Calculated properties

ωB97M-V//ωB97X-D3(BJ) run on gaseous Y(EtCp)2, name: bis(ethylcyclopentadienyl)yttrium (remark: spin-contaminated) finished: Y 5s character of the excess-electron orbital in the relaxed anion = 48 %, Y 4d character of the excess-electron orbital in the relaxed anion = 22 %, C 2p character of the excess-electron orbital in the relaxed anion = 4 %, fraction of the excess-electron orbital not spanned by the occupied free-atom shells at the anion equilibrium geometry = 25 %, root-mean-square (RMS) radius of the orbital occupied by the extra electron in the geometry-optimized anion = 3.1 Å
ωB97M-V//ωB97X-D3(BJ) run on gaseous YCl2(NEtMe), name: dichloro(ethylmethylamido)yttrium finished: Y 5s character of the excess-electron orbital in the relaxed anion = 43 %, Y 4d character of the excess-electron orbital in the relaxed anion = 31 %, fraction of the excess-electron orbital not spanned by the occupied free-atom shells at the anion equilibrium geometry = 23 %, root-mean-square (RMS) radius of the orbital occupied by the extra electron in the geometry-optimized anion = 2.3 Å
ωB97M-V//ωB97X-D3(BJ) run on gaseous YOBr, name: bromooxoyttrium finished: Y 5s character of the excess-electron orbital in the relaxed anion = 63 %, Y 4d character of the excess-electron orbital in the relaxed anion = 8 %, fraction of the excess-electron orbital not spanned by the occupied free-atom shells at the anion equilibrium geometry = 25 %, root-mean-square (RMS) radius of the orbital occupied by the extra electron in the geometry-optimized anion = 2.6 Å
ωB97M-V//ωB97X-D3(BJ) run on gaseous YFCl2, name: dichlorofluoroyttrium finished: Y 5s character of the excess-electron orbital in the relaxed anion = 47 %, Y 4d character of the excess-electron orbital in the relaxed anion = 28 %, fraction of the excess-electron orbital not spanned by the occupied free-atom shells at the anion equilibrium geometry = 23 %, root-mean-square (RMS) radius of the orbital occupied by the extra electron in the geometry-optimized anion = 2.2 Å
ωB97M-V//ωB97X-D3(BJ) run on gaseous YOF, name: fluorooxoyttrium finished: Y 5s character of the excess-electron orbital in the relaxed anion = 61 %, Y 4d character of the excess-electron orbital in the relaxed anion = 6 %, fraction of the excess-electron orbital not spanned by the occupied free-atom shells at the anion equilibrium geometry = 30 %, root-mean-square (RMS) radius of the orbital occupied by the extra electron in the geometry-optimized anion = 2.7 Å